Computed values

compound	space group	case	method	result
Fe3Co3Ga2	Pmmm	Pt substituting for Fe (next to 4 Fe and 4 Ga), 16.7% Pt	vdW-DF	density of electronic states g(E) within roughly 0.4 eV on either side of the Fermi level 0.641 states/eV per atom; spin polarisation in the vicinity of the Fermi level -24.76 %; net spin magnetic moment per cell 20.11 μB; maximum local spin moment 2.812 μB
famatinite-type Cu3AsSe4	-	-	rev-vdW-DF2	density of electronic states g(E) within roughly 0.4 eV on either side of the Fermi level 0.487 states/eV per atom
TiZnIn2	P4/mmm	-	GAM	density of electronic states g(E) within roughly 0.4 eV on either side of the Fermi level 0.449 states/eV per atom
Co2AgS4	I41/amd	Pb substituting for Ag, 1 in 4	AM05	density of electronic states g(E) within roughly 0.4 eV on either side of the Fermi level 0.402 states/eV per atom
VW5N6	P-6m2	neutral tungsten vacancy defect (site 3 of 3), calculated in a cell of 48 atoms	r2SCAN+SOC	density of electronic states g(E) within roughly 0.4 eV on either side of the Fermi level 0.390 states/eV per atom
LaPd2GeSb	Cmme	-	r2SCAN+SOC	density of electronic states g(E) within roughly 0.4 eV on either side of the Fermi level 0.413 states/eV per atom
TiSn2	Fddd	-	HSE06	density of electronic states g(E) within roughly 0.4 eV on either side of the Fermi level 0.471 states/eV per atom
Ge3Si2C	P3m1	neutral carbon-on-germanium antisite defect (next to 3 Ge and 1 Si), calculated in a cell of 24 atoms	mTASK	density of electronic states g(E) within roughly 0.4 eV on either side of the Fermi level 0.078 states/eV per atom
Ta3Te2Se4	Cm	-	BEEF-vdW	density of electronic states g(E) within roughly 0.4 eV on either side of the Fermi level 0.395 states/eV per atom; alloy formation enthalpy from the C2/m parent compounds TaTe2 and TaSe2 1.017 meV per atom
TaTi2SnSe8	P3m1	bismuth substitutional on titanium (site 2 of 2), 16.7% Bi doping	r2SCAN+D3(BJ)	density of electronic states g(E) within roughly 0.4 eV on either side of the Fermi level 0.313 states/eV per atom
MgZnAl	P31m	-	MN15-L	density of electronic states g(E) within roughly 0.4 eV on either side of the Fermi level 0.331 states/eV per atom
ZrWMo2S8	P-6m2	neutral Mo vacancy, 36-atom cell	r2SCAN+rVV10	density of electronic states g(E) within roughly 0.4 eV on either side of the Fermi level 0.168 states/eV per atom